Task: estimate the DFT-HSE06 result for YRu2GeSi (Fmm2).
Answer: electronic density of states near the Fermi level (within about 0.4 eV) 0.344 states/eV per atom

Task: estimate the DFT-r2SCAN result for SrCaAu2Zn2 (C2/m).
Answer: electronic density of states near the Fermi level (within about 0.4 eV) 0.525 states/eV per atom and frequency of the highest optical mode at Γ in the computed cell 193.4 1/cm

Q: What does DFT-HSE06 give for TiMoGeC3 (P3m1) ((0001) in-plane biaxial strain of -0.8%)?
A: The electronic density of states near the Fermi level (within about 0.4 eV) is 0.105 states/eV per atom, the E(ε) − E(0) is 2.112 meV/atom and the mean biaxial stress (tension positive) is -3.369 GPa.

Task: estimate the rVV10 result for TiMo3S2Se6 (P3m1).
Answer: electronic density of states near the Fermi level (within about 0.4 eV) 0.171 states/eV per atom

Q: What does DFT-r2SCAN give for YMoO4 (C2/c)?
A: The electronic density of states near the Fermi level (within about 0.4 eV) is 0.188 states/eV per atom, the degree of spin polarisation around EF is 97.65 % and the frequency of the highest optical mode at Γ in the computed cell is 804.3 1/cm.

Task: estimate the r2SCAN+SOC result for Ir2AgAuSn8 (I4/mmm) (+2.25% shear, axes [001] and [100]).
Answer: electronic density of states near the Fermi level (within about 0.4 eV) 0.393 states/eV per atom, E(ε) − E(0) 0.796 meV/atom and tangential stress 0.502 GPa

Q: What does TM give for Sc3Ni6ZnIn2 (Immm)?
A: The electronic density of states near the Fermi level (within about 0.4 eV) is 0.679 states/eV per atom.

Task: estimate the HSE12s result for AuPt2 (C2/m) (with the lattice vectors of AuCu2).
Answer: electronic density of states near the Fermi level (within about 0.4 eV) 0.859 states/eV per atom

Task: estimate the rev-vdW-DF2 result for MoFe3Si2 (P4/mmm).
Answer: electronic density of states near the Fermi level (within about 0.4 eV) 0.635 states/eV per atom

Q: What does DFT-PBEsol give for TiNiSi (Pnma) (on the lattice of TiPtSi)?
A: The electronic density of states near the Fermi level (within about 0.4 eV) is 0.662 states/eV per atom.

Task: estimate the DFT-PBEsol result for La3YCo4 (Imm2).
Answer: electronic density of states near the Fermi level (within about 0.4 eV) 0.784 states/eV per atom, degree of spin polarisation around EF -5.52 %, GH 22.81 GPa, Hill Young's modulus EH 62.43 GPa, frequency of the highest optical mode at Γ in the computed cell 292.5 1/cm and highest spin magnetic moment among all atomic sites 0.705 μB

Q: What does r2SCAN+D3(BJ) give for SnPt2S2Te4 (C2/m)?
A: The electronic density of states near the Fermi level (within about 0.4 eV) is 0.242 states/eV per atom and the frequency of the highest optical mode at Γ in the computed cell is 282.2 1/cm.

Task: estimate the DFT-r2SCAN result for V3Mo3Al2C4 (P-3m1) (on the lattice of Ta3Mo3Al2C4).
Answer: electronic density of states near the Fermi level (within about 0.4 eV) 0.728 states/eV per atom

Q: What does r2SCAN+rVV10 give for Ba3FeBi2O9 (P-3m1) (+6.75% shear strain between [11-20] and [1-100])?
A: The electronic density of states near the Fermi level (within about 0.4 eV) is 0.088 states/eV per atom, the degree of spin polarisation around EF is -14.76 % and the highest spin magnetic moment among all atomic sites is 3.817 μB.

Task: estimate the DFT-r2SCAN result for HfPt (P4/nmm).
Answer: electronic density of states near the Fermi level (within about 0.4 eV) 0.714 states/eV per atom

Q: What does LAK give for Hf3As4 (I-43d)?
A: The electronic density of states near the Fermi level (within about 0.4 eV) is 0.147 states/eV per atom.

Q: What does optB86b-vdW give for Li4Hf2ZnIn5 (I4/mmm)?
A: The electronic density of states near the Fermi level (within about 0.4 eV) is 0.384 states/eV per atom.

Q: What does WC give for Sc3ZnIn2 (P4/mmm)?
A: The electronic density of states near the Fermi level (within about 0.4 eV) is 0.702 states/eV per atom.

Task: estimate the WC result for ordered Zr0.5Ti0.5 (P-3m1) ((2,2) superlattice).
Answer: electronic density of states near the Fermi level (within about 0.4 eV) 1.296 states/eV per atom

Q: What does DFT (LDA) give for NbV3Ni8 (Immm) (+1% biaxial strain in the (001) plane)?
A: The electronic density of states near the Fermi level (within about 0.4 eV) is 0.799 states/eV per atom.

Q: What does MS0 give for L12 CrPd3 (Pm-3m) (uniaxial ε_[001] = -1.5%, ε⊥ = 0)?
A: The electronic density of states near the Fermi level (within about 0.4 eV) is 1.021 states/eV per atom, the highest spin magnetic moment among all atomic sites is 3.318 μB, the E(ε) − E(0) is 2.362 meV/atom and the longitudinal stress in uniaxial tension (+) or compression (−) is -3.725 GPa.

Task: estimate the HSEsol result for Rh2PdAuNi4Ge4 (I4mm) ((001) in-plane biaxial strain of -0.8%).
Answer: electronic density of states near the Fermi level (within about 0.4 eV) 0.166 states/eV per atom, E(ε) − E(0) 1.623 meV/atom and mean biaxial stress (tension positive) -2.526 GPa

Task: estimate the TASK result for Rh4As4Te3S (Cm) (with the lattice vectors of Rh4As4Se3S).
Answer: electronic density of states near the Fermi level (within about 0.4 eV) 0.074 states/eV per atom

Q: What does DFT-r2SCAN give for NbCo (Pmma)?
A: The electronic density of states near the Fermi level (within about 0.4 eV) is 1.005 states/eV per atom and the frequency of the highest optical mode at Γ in the computed cell is 242.3 1/cm.